Calculated properties

orthorhombic LaOS(110)/rhombohedral KTbS2(0001) junction, coincidence cell 2 | r2SCAN+rVV10 with HSE06 band edges (remark: 4f levels left out) | valence offset (film less substrate): 0.646 eV | conduction offset (film less substrate): 0.0193 eV
P63/mmc BN(0001) on F-43m InSb(110) | r2SCAN+rVV10 with HSE06 band edges | valence offset (film less substrate): -2.26 eV | conduction offset (film less substrate): 3.16 eV
cubic zinc sulfide (100)/orthorhombic Bi2MoO6(100) junction | r2SCAN+rVV10 with HSE06 band edges | valence offset (film less substrate): 1.04 eV | conduction offset (film less substrate): 1.40 eV
tetragonal Na2HgO2(110)/cubic cadmium telluride (110) junction | r2SCAN+rVV10 with HSE06 band edges | valence offset (film less substrate): -1.25 eV | conduction offset (film less substrate): 0.247 eV